Computed values

## Ba2SrZn2Ge2 (R-3m)
r2SCAN+rVV10 results
magnitude of the Sr quadrupole coupling constant: 7.97 MHz
highest Sr NQR frequency: 1.33 MHz
principal component of the electric field gradient at the zinc site: 8.41 ×10²¹ V/m²
electric field gradient asymmetry η at the zinc nucleus: 0.00
magnitude of the Zn quadrupole coupling constant: 24.8 MHz
highest Zn NQR frequency: 7.44 MHz

## BaAg6Zn6 (Immm)
r2SCAN results
density of states at the Fermi level: 0.34 per eV per atom

## SrPd2Bi2 (P2_1/m)
r2SCAN+rVV10 results
second-order elastic constant C11: 103 GPa
second-order elastic constant C12: 56.4 GPa
second-order elastic constant C13: 68.3 GPa
second-order elastic constant C22: 99.2 GPa
second-order elastic constant C23: 62.5 GPa
second-order elastic constant C33: 98.6 GPa

## S2BrCl (P1)
r2SCAN+rVV10 results
computed smallest direct gap: 2.15 eV